hcp cobalt metal, vacancy-Sn pair (v_Co–Sn_Co), in the lowest-energy configuration along its migration path / RPBE / on-site magnetic moment of the solute -0.1 μ_B / change in total magnetic moment due to the defect -4.1 μ_B